DFT results

* Mo2SnN (R3m): LDA+SOC (remark: doubtful: it includes the strain energy of another functional's geometry) enthalpy of formation -0.24 eV atom⁻¹
* InMoTaC (P6̄m2): DFT (PBEsol) enthalpy of formation -0.27 eV atom⁻¹
* BaGeAs2O8 (C2/m): hybrid DFT (HSE06) enthalpy of formation -1.82 eV atom⁻¹
* Cs2CaO2 (P-3m1): DFT (r2SCAN) enthalpy of formation -1.84 eV atom⁻¹
* WMgSe₄ (C2/c): DFT (r2SCAN) (remark: doubtful: it includes the strain energy of another functional's geometry) enthalpy of formation -0.57 eV atom⁻¹
* Na₂Cs₂OAt₂ (I4/mmm): DFT (r2SCAN) enthalpy of formation -1.46 eV atom⁻¹
* MoWTaHf (Pmmm): vdW-DF2 enthalpy of formation -0.02 eV atom⁻¹
* PdV₂SrO₈ (P3̄): r2SCAN+D3(BJ)-ATM enthalpy of formation -2.19 eV atom⁻¹
* MoMgO₄ (I4₁/a): DFT (PBEsol) enthalpy of formation -2.28 eV atom⁻¹ [lab value: MoMgO4 (C2/m): formation enthalpy -1400.8 kJ/mol, or -2.4197 eV/atom (298 K)]
* AlLiCl₄ (I4̄): DFT (r2SCAN) (remark: doubtful: it relaxed to a cell whose proportions differ from the given one's by over 8%) enthalpy of formation -1.91 eV atom⁻¹
* HfSi2O6 (Cm): DFT (PBEsol) enthalpy of formation -2.81 eV atom⁻¹
* CrV₃Ta₂ (R3̄m): hybrid DFT (HSE06) enthalpy of formation -0.07 eV atom⁻¹